The reaction Zn* + 2 Cl* + THF(g) → Zn vacancy + ZnCl2(THF)(g) at a top Zn atom (originally bonded to 4 Cl) on δ-phase ZnCl2(100) (simulation cell with a 1.82 nm² cross-section parallel to the surface) was studied in ωB97M-V//r2SCAN+rVV10 (remark: not checked against measurements), where its overall reaction energy per atom removed equals 1.69 eV.
Within transition-state theory on rev-vdW-DF2//r2SCAN+rVV10, BCl3 adsorbed on amorphous SiO2 with 4.1 OH per 100 Å² of surface (10 Pa gas pressure, 1.45 nm² cell) (remark: not checked against measurements; one patch of a glass that a learned potential made; the slab has a lower form) is found to have a log10 of the equilibrium fractional coverage by the intact molecule, ignoring reactions (250 °C) of -6.6.
An O atom (neighbours Zn at 2.06 Å (which has 4 O), In at 2.11 Å (5 O), In at 2.15 Å (5 O), In at 2.24 Å (6 O); 2.32 Å from the defect) at an O vacancy (charge +2; the missing O was bonded to 2 In, 1 Ga and 1 Zn; nearest metals In at 2.3 Å, In at 2.3 Å, Zn at 2.5 Å, Ga at 2.9 Å and Ga at 3.2 Å) in InGaZnO4 in the amorphous phase was studied in LAK ΔSCF on r2SCAN geometries (remark: not checked against measurements; a learned potential made the glass; without the cell's charged background, about 0.2 eV higher per unit of positive charge), where its core-level O 1s binding-energy shift (relative to its element's mean in the defect-free film) equals 0.81 eV.
The recoil ejection of O from the surface of initially bare TiN(100), then modified (N replaced by 2 O: 5.6 per nm²) (kick along the outward normal to the O atom, which has 2 O-Ti bonds to the surface and lies 0.02 Å below the highest atom, 0.71 nm² cell at 0 K) was studied in r2SCAN meta-GGA, where its mean length of its O-Ti bonds to the surface (before the kick) equals 1.86 Å, its Bader charge of the kicked O (before the kick) equals -1.05 e and its mean Bader charge of the Ti bonded to it (before the kick) equals 2.08 e.
Within rev-vdW-DF2, CH3N adsorbed on Si-terminated Mo3Si(110) is found to have a shortest bond from adsorbate N to surface Si of 1.77 Å, a shortest bond from adsorbate N to surface Mo of 2.15 Å, a C-H bond length within the adsorbate of 1.10 Å and a C-N bond length within the adsorbate of 1.46 Å.
the conversion of the adsorbates Al(CH3CH(CH2)CH3)3 and CuCl into the adsorbates Al(CH3CH(CH2)CH3)3Cl and Cu on θ-CuAl2(001) terminated by aluminum was studied in optB88-vdW//rev-vdW-DF2 (remark: this method puts whole depositions too far uphill; the surface itself rearranges), where its reaction energy (each species adsorbed separately) equals -0.17 eV.
Within r2SCAN+rVV10, rearranged clean β-Ga2O3(010) + 5.1 adsorbed HF per nm² (simulation cell with a 1.37 nm² cross-section parallel to the surface) (remark: a rebuilt layer, which a real surface needn't reach; from a provisional projection) is found to have a mean H-O ICOHP (added H bonded to 1 O) of -9.10 eV and a mean H-O bond order ICOBI (added H bonded to 1 O) of 0.74.
Within ωB97M-V without VV10//ωB97X-D3(BJ), gaseous GaI2 (name: gallium diiodide) is found to have a dipole moment of 1.25 D.
Within B2GP-PLYP-D3(BJ)//ωB97X-D3(BJ), the gas-phase dissociative electron attachment e⁻ + NEt → H2CN + CH3⁻ (parent molecule: ethylnitrene) (remark: not checked against measurements) is found to have a thermochemical threshold energy at 0 K of 0.97 eV.
Within harmonic transition-state theory on rev-vdW-DF2, the reaction Ru(C2H5)Cp(CO)2* → RuCp(CO)2* + C2H5* on Ru(0001) precovered with 10.1 O per nm² (1.59 nm² of surface per periodic cell) (remark: this method missed its lab check on clean surfaces' barriers; any barrier to entering the layer is left out; may be too fast, as any rise to the separated fragments isn't counted) is found to have a log10 of the reaction probability per collision from the gas (300 °C, if the layer doesn't block it) of -3.6.
Ca on Hf's site in monoclinic HfO2 (P21/c) (net spin 1 μB at charge -1 and 0 μB at charge -2) was studied in DD-r2SCAN (remark: one charge is never the lowest (negative U); such values missed their lab check), where its effective phonon energy (charge -1, along the -1/-2 configuration coordinate) equals 29 meV, its relaxation energy (charge -2, from the geometry of charge -1) equals 1.40 eV, its Huang Rhys factor (charge -2, from the geometry of charge -1) equals 38, its effective phonon energy (charge -2, along the -1/-2 configuration coordinate) equals 32 meV and its emission width at 0 K (electron capture at charge -1) equals 0.56 eV.
Within B2GP-PLYP-D3(BJ)//ωB97X-D3(BJ), the gas-phase dissociative ionization e⁻ + RuCp(allyl)(CO) → RuCp(CO)⁺ + allyl + 2 e⁻ (remark: not checked against measurements) is found to have a thermochemical threshold energy at 0 K of 10.33 eV.